Computed values

crystal  space group  system  method  remark  result
(101)-oriented α-cristobalite SiO$_{2}$ with 4.9 single surface silanol groups per square nanometer  -  etch step (*O)SiF2(CH3) + HCl(g) → *OH + SiClF2(CH3)(g) (HCl breaking the last Si-O back bond), cell area 1.63 nm²  HSE06-D3(BJ)//r²SCAN+rVV10 with a ωB97M-V cluster correction  not checked against measurements  adsorption energy before reaction (negative if bound) -0.35 eV; reaction energy (from the separated reactants to the separated products) 0.56 eV; reaction energy (from the separated reactants to the adsorbed products, before desorption) 0.18 eV; desorption energy of the gaseous product 0.39 eV
fluorinated α-Al2O3(0001), with 15.3 bridging F per nm²  -  band of the symmetric Al-F stretch of F bonded to two Al (mixed with the skeletal bend at Al bonded to three F and three O; one mode per cell), 1.4 nm² cell  rev-vdW-DF2  such values missed their lab check in r2SCAN+rVV10; less sure, as it couples to atoms that were held  harmonic wavenumber 725 cm-1
V_O–2H complex near the Al$_{2}$O$_{3}$/GaN(0001) interface  -  0.8 Å deep in a-Al$_{2}$O$_{3}$ on Ga-face GaN (0001), interface 1  r2SCAN  one site in one model; one charge is only metastable; the passivant doesn't stay bonded at the defect; the same calculation in HSE06 missed its lab check  transition level above valence band of GaN (+3/+2) -0.63 eV
Si on C's site near the interface of nitrided SiO2 on 4H-SiC(11-20)  -  5.3 Å into the 4H-SiC from interface 2, at a site bonded to 4 Si, Fermi level at the VBM of 4H-SiC, against Si and graphite  HISS  one site in one model; not checked against measurements  formation energy (charge +2) 4.00 eV; formation energy (charge +1) 3.91 eV; formation energy (charge 0) 4.31 eV
cubic trinickel silicide  Pm$\bar{3}$m  diffusion of interstitial bromine, Br on a Si site with the Si atom pushed out at rest, highest saddle for 3D diffusion, Br coordinated by 6 Ni and 1 Si, host Ni displaced from lattice sites  r2SCAN  -  Bader charge of Br -0.36 e; Bader volume of Br 14.1 Å³
near-interface Si dangling bond (3 × N back bonds) with NH$_{2}$ added, Si$_{3}$N$_{4}$ on polar GaN faces  -  1.0 Å deep in a-Si$_{3}$N$_{4}$ on N-face GaN (000$\bar{1}$), interface 2  r2SCAN  one site in one model; this method missed its lab check  N-H bond length (charge state 0) 1.008 Å; harmonic N-H stretch wavenumber (charge state 0) 3576 cm-1; anharmonic N-H stretch wavenumber (charge state 0) 3420 cm-1; harmonic N-D stretch wavenumber (charge state 0) 2613 cm-1; anharmonic N-D stretch wavenumber (charge state 0) 2529 cm-1
4H-silicon carbide  -  substitutional boron impurity at the carbon site adjacent to a substitutional vanadium impurity at the silicon site, 4H polytype, charge -1, spin 1/2, on the quasi-cubic site of C and the quasi-cubic site of Si, about Cs symmetry, nucleus: Si with 4 C at 1.85 to 1.89 Å, 3.1 Å from the atom with the most spin, mean of 2 alike  DD-PBE0 on HSE06 geometries  a mean over unlike nuclei or directions; sensitive to the k-mesh  net spin on the atom (in its Voronoi cell) 0.009 electrons
Cl-for-OH exchanged (6.9 nm⁻²) reconstructed amorphous InGaZnO$_{4}$ with OH  -  recoil ejection of ZnCl from the surface, ZnCl with its bridging ligands kicked collectively along the outward normal, 3 Zn–O + 1 Zn–Cl + 2 Cl–Zn bonds to the surface, Zn depth 1.70 Å below the top atom, cell area 1.16 nm², 0 K  r2SCAN  a learned potential made the glass  mean Bader charge of the Cl bonded to it (before the kick) -0.62 e; mean Bader charge of the O bonded to it (before the kick) -1.24 e; mean Bader charge of the Zn bonded to it (before the kick) 1.27 e
a Ge dangling bond (backed by three Ge) near the interface of SiO2 on Ge(001)  -  1.0 Å into the Ge from interface 2  HSE06  one site in one model; one charge is only metastable; this method failed its lab check on Si and SiC  vertical level above valence band of Ge (charge +1 to 0) -0.09 eV; relaxation energy after the vertical transition (charge +1 to 0) 0.36 eV; mass-weighted displacement ΔQ between the charge states (+1/0) 4.5 amu^½ Å
layered hexagonal (held flat) AlN with Si on 6.25% of the cation sites and compensating vacancies on 2.08% of the cation sites  -  clamped to the wurtzite phase's (0001) plane at +2% biaxial strain, one quasi-random Al44Si3N48 cell  r²SCAN+rVV10  -  effective coordination number of Al 4.0; mean bond length of Al 1.871 Å; effective coordination number of Si 3.7; mean bond length of Si 1.750 Å; effective coordination number of N 3.9; mean bond length of N 1.861 Å
hydroxyl-covered monoclinic HfO$_{2}$($\bar{1}$11) with OH densities of 2.3 nm⁻² (terminal) and 2.3 nm⁻² (bridging)  -  Cl atom (in Cl5W; bonded to W; Cl-W 2.32 Å; one of 2 alike) of reacted WCl6 (split into Cl5W (on Hf and O) and Cl (on Hf)), surface concentration Γ = 0.76 nm⁻²  r²SCAN ΔSCF on r²SCAN+rVV10 geometries  not checked against measurements; other products may be lower; less sure, as electrons probably drifted into a level that the hole pulls down  core-level Cl 2p3/2 binding-energy shift (relative to Cl bonded to W in gaseous WCl6) -1.91 eV; final-state (screening) part of the Cl 2p3/2 shift (relative to Cl bonded to W in gaseous WCl6) -0.87 eV
baddeleyite (zirconia)  -  substitutional mercury impurity at the zirconium site, charge -1, spin 1/2, about C1 symmetry, nucleus: Zr with 7 O at 2.06 to 2.29 Å, 2.11 Å from the atom with the most spin  HSE06  this charge is never the stable one; the isotropic part lacks core polarization  axial ⁹¹Zr hyperfine coupling b (A∥ = a + 2b) -1.41 MHz
clean (0001) surface of ruthenium  -  band of the bend of NH bonded to three Ru (mixed with the in-plane vibration of H bonded to three Ru; 2 modes per cell) at the reacting site after the step NH2* → NH* + H* (earlier: NH2 is adsorbed alone), 1.0 nm² surface cell  rev-vdW-DF2  such values missed their lab check in r2SCAN+rVV10; the product may have lower forms  harmonic wavenumber (intensity-weighted mean) 714 cm-1
hydrogen-passivated germanium (110) surface outside the reaction site  -  reaction F* + H* → HF(g) (recombinative desorption) at two top atoms that face each other across a trough (Ge-F and Sn-H), 1.36 nm² supercell  transition-state theory on HSE06-D3(BJ)//r²SCAN+rVV10  r2SCAN+rVV10 missed its lab check on barriers; the products lie above the transition state  log10 of the rate constant of crossing the barrier in s⁻¹ (300 °C) 2.3; log10 of the rate constant of crossing the barrier in s⁻¹ (400 °C) 3.9; log10 of the rate constant of crossing the barrier in s⁻¹ (500 °C) 5.0
Ga$_{2}$O$_{3}$ glass  -  reaction Ga-O + HF → Ga-F + H-O of one molecule with one Ga-O bond, transition structure for attack on a 1.84 Å bond picked for a low-energy TS, target Ga 4-fold coordinated by O, leaving O 3-fold by Ga at 94° and 118° to the bond  r²SCAN+rVV10  a learned potential made the glass; the attacked bond doesn't fully break  Bader charge of the attacked Ga 1.96 e; Bader charge of the leaving O -1.29 e; Bader charge of the molecule's F -0.78 e; Bader charge of the transferred H 0.69 e
vacancy-compensated Be-doped Pca2₁ ZrO$_{2}$, Be on 3.12% of cation sites and vacancies on 1.56% of O sites  -  ε = +2% (biaxial), (001) film, Zr$_{31}$BeO$_{63}$ SQS supercell, uniform P reversal, spacer and polar layers trading places  r2SCAN  not checked against measurements  switching barrier 14.3 meV per formula unit; energy of the reversed state relative to the start, with the dopants left in place 4.9 meV per formula unit; spontaneous polarization (half the charge switched along c) 35.1 μC/cm²
vacancy-compensated Lu-doped Pca2₁ HfO$_{2}$, Lu on 6.25% of cation sites and vacancies on 1.56% of O sites  -  film orientation (001), biaxial strain 0%, one Hf$_{30}$Lu$_{2}$O$_{63}$ SQS, switching path: uniform, via Pbcm, oxygen through the cation planes  HSE06 on r²SCAN+rVV10 geometries  -  theoretical band gap (at the transition state) 4.74 eV
Al(CH3CH(CH2)CH3)2I adsorbed on Al/Cu-terminated η2-CuAl(001) (axes b < c < a)  -  -  rev-vdW-DF2  this method missed its lab check  adsorption energy (negative if bound) -1.97 eV; formation energy (against Al(s), CH4(g), HI(g) and H2(g)) 2.13 eV
tetragonal hafnium silicate  I4$_{1}$/amd  substitutional manganese impurity at the hafnium site, charge +1, spin 2, about Cs symmetry, nucleus: Mn with 6 O at 1.89 to 2.10 Å, part of the defect and with the most spin  HSE06  the ground state is unsure  net spin on the atom (in its Voronoi cell) 3.115 electrons; net s spin on the atom (in its PAW sphere) 0.017 electrons; net p spin on the atom (in its PAW sphere) 0.028 electrons; net d spin on the atom (in its PAW sphere) 3.064 electrons
the reaction MoO2I2* → MoOI2* + O* on Mo(110) precovered with 14.3 Al per nm²  -  1.12 nm² cell  r²SCAN+rVV10//rev-vdW-DF2  the same calculation in rev-vdW-DF2 missed its lab check on clean surfaces' barriers; it may split as it lands  activation barrier from the adsorbed reactant 0.74 eV
BP (F-43m) with Si on 6.25% of the B sites (2.7×10²¹ cm⁻³)  -  periodic array of neutral dopants, at the undoped r2SCAN lattice, no spin-orbit coupling  LAK on r²SCAN geometries  not checked against measurements  shift of the valence band edge on doping (aligned at the host's cores) -0.089 eV; spectral weight kept by the valence band edge 99 %; share of the valence band edge on Si 2.5 %; shift of the conduction band edge on doping (aligned at the host's cores) -0.220 eV; spectral weight kept by the conduction band edge 98 %; share of the conduction band edge on Si 5.8 %
β-Si3N4(10-10) with 4.5 NH2 and 4.5 NH per nm², after replacing 4.5 NH2 per nm² by F  -  1.32 nm² cell  HSE06//r²SCAN+rVV10  -  shift of the vacuum level from the unmodified surface (against the potential deep in the slab) 1.85 eV
(10$\bar{1}$4) MnCl$_{2}$ surface  -  reaction Mn(CNCH3)* + CNCH3(g) → Mn(CNCH3)2* at a top Mn atom (originally bonded to 5 Cl), 1.58 nm² supercell  r²SCAN+rVV10  not checked against measurements; a state may be metastable  reaction energy of the ligand's uptake -0.64 eV
reaction in which the HF$_{2}$⁻ anion, accompanied by the NH$_{4}$⁺ cation, splits the Si–O bond of Si(CH$_{3}$)$_{2}$(OH)–OSi(OH)$_{3}$ (a cluster model of a low-permittivity organosilicate) in water  -  reactants plus 3 explicit H2O, preformed etchant complex conc. 1 M, associative mechanism  ωB97M-V/SMD//B3LYP-D4  this method missed its lab check  electronic energy of the reactant complex relative to the separated reactants -65.1 kJ/mol; electronic energy of the first transition state relative to the separated reactants (Si-F forms) -8.4 kJ/mol; electronic energy of the intermediate relative to the separated reactants (adduct) -17.6 kJ/mol; electronic energy of the second transition state relative to the separated reactants (Si-O breaks and H transfer) -8.8 kJ/mol; electronic energy of the product complex relative to the separated reactants -60.1 kJ/mol